Calculated properties

[revPBE] tetragonal FeCo₂Mn in P4mm, #99 (remark: doubtful): calculated energy band gap = 0.00 eV
[AM05] SnSiGe2 in R-3m, +2.25% biaxial strain in the (0001) plane: calculated energy band gap = 0.00 eV